{"compound": "one Al atom replacing Ti in the TiN(111)/o-Hf0.5Zr0.5O2/TiN(111) structure with 5.6 added O per nm²", "system": "topmost electrode plane facing the oxide at interface 1, 3 N + 3 O ligands, Ns = 6.3×10¹³ cm⁻²", "method": "GGA-PBEsol", "remark": "one site in one model; not checked against measurements", "E_f(EF = electrode Fermi level) vs. fcc Al and hcp Ti [eV]": 1.42}
{"compound": "substitutional Ti_Hf in the TiN(001)-electrode/a-HfO2/TiN(001)-electrode stack", "system": "distance to the outermost electrode plane 2.1 Å, interface 1, neighbours: 1 N, 5 O, sheet density 8.6×10¹³ cm⁻²", "method": "r²SCAN", "remark": "one site in one model; not checked against measurements", "formation energy at the electrode's Fermi level (against hcp Ti and hcp Hf) [eV]": 0.75}
{"compound": "interstitial O in a stack of amorphous SiO2 between Ru(0001) electrodes with 1.1 more O per nm²", "system": "1.2 Å from the electrode's outer plane at interface 1, 10.5×10¹³ per cm²", "method": "HSE", "remark": "one site in one model; its own relaxation would lower it; run without spin; not checked against measurements", "formation energy at the metal gate Fermi level, chemical potential from O2 molecules [eV]": -3.14}
{"compound": "interstitial N in a stack of amorphous Al2O3 between Mo(110) electrodes", "system": "1.3 Å from the electrode's outer plane at interface 1, 8.9×10¹³ per cm²", "method": "GGA-PBEsol", "remark": "one site in one model; not checked against measurements", "formation energy at the metal gate Fermi level, chemical potential from N2 molecules [eV]": -1.80}
{"compound": "V_O in a TaN(001)/m-HfO2(001)/TaN(001) stack", "system": "in the m-HfO2 dielectric, 7.6 Å from the terminating plane of the electrode at interface 1, first shell of 3 Hf, density per area 7.5×10¹³ cm⁻²", "method": "HSE", "remark": "one site in one model; not checked against measurements", "formation energy at the metal gate Fermi level, chemical potential from O2 molecules [eV]": 6.51, "O scavenging energy with the electrode interior taking up this site's O interstitially (negative = energy gain) [eV]": 4.45, "energy change on transferring O from this site to a pre-existing N vacancy in the gate metal (negative if favorable) [eV]": 4.04, "segregation energy of this site's O to the nearer interface (negative = segregation favored) [eV]": 0.39}
{"compound": "substitutional Cl_O in the O-enriched (+5.6 O/nm²) Mo(110)/m-HfO2(010)/Mo(110) junction", "system": "in the m-HfO2 dielectric, 10.1 Å from the terminating plane of the electrode at interface 1, first shell of 3 Hf, density per area 9.4×10¹³ cm⁻²", "method": "r²SCAN", "remark": "one site in one model; not checked against measurements", "E_f(EF,electrode) relative to molecular Cl2 and molecular O2 [eV]": 5.10}
{"compound": "interstitial H in a metal/insulator/metal stack of amorphous HfO2 between W(110) electrodes, with 6.2 more O per nm²", "system": "1.2 Å from the terminating plane of the electrode at interface 1, density per area 8.8×10¹³ cm⁻²", "method": "LAK", "remark": "one site in one model; not checked against measurements", "formation energy at the metal gate Fermi level, chemical potential from H2 molecules [eV]": -0.50}
{"compound": "Al_Zr in the TiN(001)/m-ZrO2(010)/TiN(001) stack", "system": "in the m-ZrO2 dielectric, 10.7 Å from the terminating plane of the electrode at interface 2, first shell of 7 O, density per area 9.2×10¹³ cm⁻²", "method": "HSE", "remark": "one site in one model; includes a wider rearrangement of the stack; a hybrid's energy for a metal is a doubtful reference; not checked against measurements", "E_f(EF = electrode Fermi level) vs. fcc Al and hcp Zr [eV]": 1.59}
{"compound": "O vacancy in a stack of orthorhombic Hf0.5Zr0.5O2 between W(001) electrodes", "system": "7.5×10¹³ defects/cm² in orthorhombic Hf0.5Zr0.5O2, on sites bonded to 2 Hf and 1 Zr, 6.8 Å from the electrode's outermost atomic layer at interface 1", "method": "HSE", "remark": "one site in one model; not checked against measurements", "formation energy at the metal gate Fermi level, chemical potential from O2 molecules [eV]": 6.31, "O scavenging energy with the electrode interior taking up this site's O interstitially (negative = energy gain) [eV]": 6.36, "segregation energy of this site's O to the nearer interface (negative = segregation favored) [eV]": 1.64}
{"compound": "substitutional O at the N site in an amorphous Ta2O5 stack between TiN(001) electrodes with 5.2 extra O/nm²", "system": "at interface 1 in the electrode's terminating plane, bound to 5 Ti, defect density 8.6×10¹³ per cm²", "method": "HSE", "remark": "one site in one model; not checked against measurements", "E_f(EF,electrode) relative to molecular O2 and molecular N2 [eV]": -2.54}
{"compound": "interstitial fluorine in an m-HfO2(001) stack contacted on both sides by Ti3AlC(001) electrodes", "system": "at a depth of 4.1 Å into the electrode from interface 1, 7.5×10¹³ cm⁻²", "method": "LAK", "remark": "one site in one model; not checked against measurements", "formation energy at the metal gate Fermi level, chemical potential from F2 molecules [eV]": -2.32}
{"compound": "H_O in the Pt(111)/a-HfO2/Pt(111) stack", "system": "distance to the outermost electrode plane 1.9 Å, interface 1, neighbours: 2 Hf, 1 Pt, sheet density 9.9×10¹³ cm⁻²", "method": "GGA-PBEsol", "remark": "one site in one model; the defect moves or rebonds away from this site; includes a wider rearrangement of the stack; its own relaxation would lower it; not checked against measurements", "E_f(EF,electrode) relative to molecular H2 and molecular O2 [eV]": 1.62}
{"compound": "La_Mo in Mo(110)/a-SiO2/Mo(110) (O excess of 1.8 nm⁻²)", "system": "distance to the outermost electrode plane 1.6 Å, interface 1, neighbours: 6 Mo, 2 O, sheet density 8.9×10¹³ cm⁻²", "method": "LAK", "remark": "one site in one model; the defect moves or rebonds away from this site; includes a wider rearrangement of the stack; not checked against measurements", "formation energy at the electrode's Fermi level (against double hcp La and bcc Mo) [eV]": -1.90}
{"compound": "O vacancy in an W(110)–a-Al2O3–W(110) sandwich containing 6.2 surplus O atoms per nm²", "system": "in a-Al2O3, 3.6 Å from the outermost atomic plane of the electrode at interface 2, coordinated by 3 Al, 8.8×10¹³ cm⁻²", "method": "r²SCAN", "remark": "one site in one model; only metastable here; not checked against measurements", "formation energy at the metal gate Fermi level, chemical potential from O2 molecules [eV]": 6.91, "O scavenging energy with the electrode interior taking up this site's O interstitially (negative = energy gain) [eV]": 7.29, "segregation energy of this site's O to the nearer interface (negative = segregation favored) [eV]": 2.81}